Computed values

RPBE on rescaled r²SCAN geometries run on NbP (I41md), free-standing 1.09 nm thick (112) film, 10 atomic layers, unlike faces with the top one Nb-terminated, with 3.4 F atoms/nm² adsorbed in an ordered layer on the top face (remark: not checked against measurements) finished: [E(slab + n F) − E(slab) − (n/2) E(F2)]/n without ZPE = -4.39 eV
RPBE on rescaled r²SCAN geometries run on titanium disilicide (TiSi2) (#70), freestanding 1.24 nm (111) film, cell setting a shortest and c longest, 20 layers thick, Si termination top and bottom with the cut 0.28 Å above the next Si layer, ordered adsorbed F at 4.4 nm⁻² on the top side only (remark: not checked against measurements; for the clean film: partly reconstructed from the ideal cut) finished: [E(slab + n F) − E(slab) − (n/2) E(F2)]/n without ZPE = -3.70 eV